First-principles data

According to r2SCAN+U, Ba₂Ni₃O₈ (C2/m) (remark: without LO-TO splitting) has a highest optical phonon frequency at Γ of 659 cm⁻¹.
At the r2SCAN+rVV10 level, InF₄ (C2/m) (remark: without LO-TO splitting) shows a highest optical phonon frequency at Γ of 991 cm⁻¹.
At the r²SCAN level, LiSr₂ReN₄ (P2₁/m) (remark: without LO-TO splitting) shows a highest optical phonon frequency at Γ of 973 cm⁻¹.
At the r2SCAN+U level, Bi₂MnTiO₆ (R3) (remark: without LO-TO splitting) shows a highest optical phonon frequency at Γ of 665 cm⁻¹.
At the r2SCAN+U level, TiVO3 (R-3) (remark: without LO-TO splitting) shows a highest optical phonon frequency at Γ of 634 cm⁻¹.
At the r²SCAN level, PdAu₂F₈ (P2₁/c) (remark: without LO-TO splitting) shows a highest optical phonon frequency at Γ of 617 cm⁻¹.
According to r²SCAN, Hg₂Zn₂OF₆ (Fd-3m) (remark: without LO-TO splitting) has a highest optical phonon frequency at Γ of 501 cm⁻¹.
At the r2SCAN+rVV10 level, GeAsSe (C2/m) (remark: without LO-TO splitting) shows a highest optical phonon frequency at Γ of 313 cm⁻¹.